DFT results

compound  space group  system  functional  lowest optical phonon at the zone centre (negative if imaginary) [cm⁻¹]
Mg2Cu3Au  R-3m  -  SevenNet-0 (machine-learned potential)  56.75
Ba3Zr2SnO9  P-3m1  -  SevenNet-l3i5 (machine-learned potential)  85.52
Cs2AuGaI6  P4/mmm  -  MACE-MPA-0 (machine-learned potential)  -69.22
Pb2NBr  R-3m  -  PET-MAD-S 1.6 (machine-learned potential)  52.20
SiGe  R3m  +1% biaxial strain in the (0001) plane  PBEsol  84.77
In2PSb  P-4m2  +3.6% [100]/[001] shear strain  PET-OMat-S (machine-learned potential)  49.37
NaSbTe2  R-3m  +1.2% uniaxial strain along [0001]  PBEsol  83.81
β-H2NiO2  -  -  LDA  342.5
Ti3W3Zn4  Amm2  -  PET-OMAD-S (machine-learned potential)  53.42
GeC2O6  C2  -  MACE-MPA-0 (machine-learned potential)  154.1
SrTaO3  Pm-3m  using the BaTaO3 cell parameters  PBEsol  66.64
GaVO4  I-4m2  -  PBE  -352.6